DFT results

With r2SCAN+rVV10, we obtain for a surface O atom (bonded to Hf, and to Hf of the adsorbate; accepting an H bond from O; level with the adsorbate-free surface's top heavy atom) beside the adsorbed product of the step O-Hf(C5H5)(NMe2)2* + H2O → O-Hf(C5H5)(NMe2)(OH)* + HNMe2 (earlier: HfCp(NMe2)3 binds at O-H and loses NMe2 as HNMe2) on hydroxylated (1̄11) face of monoclinic-phase HfO₂ bearing 2.3 terminal and 2.3 bridging OH groups per square nanometer (θ = 0.76 nm⁻²) (remark: the product may have lower forms) an interatomic distance between bonded O and Hf atoms of 2.03 Å, a length of the O-Hf bond to the adsorbed species of 1.93 Å and a H···A contact length of the accepted hydrogen bond (D = O) of 1.81 Å.
With r2SCAN+rVV10, we obtain for an O atom (in C10H12HfLaO3; bonded to Hf and La; accepting an H bond from O) of the adsorbed product of the step Hf-O-H* + LaCp3 → Hf-O-La(C5H5)2* + CpH (earlier: HfCl4 binds at O-H and loses Cl as HCl, then H2O replaces the grafted group's Cl with OH, releasing HCl (three times)) on SiO₂(101) (α-cristobalite, single SiOH: 4.9 nm⁻²) (θ = 0.61 nm⁻²) (remark: the product may have lower forms) an interatomic distance between bonded O and Hf atoms of 1.94 Å, an interatomic distance between bonded O and La atoms of 2.30 Å, a H···A contact length of the accepted hydrogen bond (D = O) of 1.69 Å and a height above the topmost non-hydrogen atom of the adsorbate-free surface of 1.3 Å.